r²SCAN + harmonic transition-state theory predicts that a threefold-coordinated Si atom with one dangling bond and three Si neighbours, near the interface between HfSiO4 and Si(001) (0.6 Å into the Si from interface 1, the upper (001) face of Si against HfSiO4, total charge 0, reaction: Si-H + H2O → Si-OH + H2) (remark: one path at one site in one model; only H's modes are counted; no tunnelling; not checked against measurements) has a forward H/D kinetic isotope effect at 125 °C of 3.2, a forward H/D kinetic isotope effect at 400 °C of 2.0, a reverse-rate isotope ratio, H over D, at T = 125 °C of 1.5 and a reverse-rate isotope ratio, H over D, at T = 400 °C of 1.6.

harmonic transition-state theory on r²SCAN+rVV10//rev-vdW-DF2 gives the dissociation of adsorbed CH3OH into adsorbed CH3O and H on the Ir(211) surface precovered with 1.6 MeCp ligands per nm² (1.82 nm² cell) (remark: the same calculation in rev-vdW-DF2 missed its lab check on clean surfaces' barriers; any barrier to entering the layer is left out) a log10(sr) at 300 °C, with sr the reactive sticking coefficient without blocking by the layer of 0.0.

DD-PBE0 on HSE06 geometries predicts that a Ru-on-Ti substitution in rutile TiO2 (P42/mnm) (charge +3, spin 1/2, about Cs symmetry, nucleus: O with 3 Ti at 1.88 to 1.99 Å, 5.45 Å from the atom with the most spin, mean of 4 alike) has an isotropic hyperfine parameter a for ¹⁷O of -1.79 MHz, an A_dip(¹⁷O) (A∥ = A_iso + 2A_dip) of -0.20 MHz, a ¹⁷O NQCC of 1.49 MHz and a net spin within the atom's Voronoi cell of 0.001 electrons.

DFT-r2SCAN predicts that O-vacancy defect in a-In-Ga-Sn-O of metal composition In:Ga:Sn = 1:1:1 (atomic) (mean over sites) (remark: a learned potential made the glass; not checked against measurements; the RPA puts such levels lower in energy; some of its traps are shallow in r2SCAN, and may ionise in a larger cell) has a (0/2+) thermodynamic transition level below the conduction band edge of -0.55 eV, a thermodynamic transition level ε(+2/0) measured downwards from the CBM, after any downhill hop in each charge state of -0.55 eV and a depth of the +2/0 charge-transition level below the conduction-band minimum, same site for both charge states of -0.40 eV.

optB88-vdW//rev-vdW-DF2 predicts that decomposition of adsorbed Ti(CH3)2 to adsorbed Ti(CH3) and adsorbed CH3 on Si/Ti-terminated Ti5Si3(0001) (remark: the same calculation in rev-vdW-DF2 missed its lab check; the program warned about an electronic state) has an activation energy from the adsorbed reactant of 0.62 eV.

r²SCAN+rVV10 gives gallium-doped Hf0.5Zr0.5O2 in the polar Pca2_1 phase, Ga on 12.5% of cation sites with compensating V_O on 3.12% of O sites (clamped to the polar phase's (001) plane at 0% biaxial strain, in its own lowest orientation, one quasi-random Hf14Zr14Ga4O62 cell) a cell volume per cation of 33.32 Å^3 and a (σxx + σyy)/2 with z along the plane normal, tensile positive of -0.1 GPa.

RPBE on r²SCAN geometries gives Bi migration by the vacancy mechanism in Ru2Al3 (I4/mmm) (on Al's site, paired with a vacancy of Al) (remark: the same calculation in r2SCAN missed its lab check; an upper bound) an Ea for diffusion at constant cv of 0.86 eV.

DFT-HSE06 gives the Cd–P complex (Cd_Ga–P_N) in alpha-GaN (charge 0, spin 1/2, about Cs symmetry, nucleus: Ga with 4 N at 1.93 to 1.95 Å, 4.91 Å from the atom with the most spin, mean of 2 alike) (remark: the isotropic part lacks core polarization) a gallium-69 hyperfine parameter along the principal axis of weakest coupling of 6.34 MHz, a ⁶⁹Ga A-tensor eigenvalue of intermediate magnitude of 6.58 MHz and a largest-magnitude principal value of the ⁶⁹Ga hyperfine tensor of 13.0 MHz.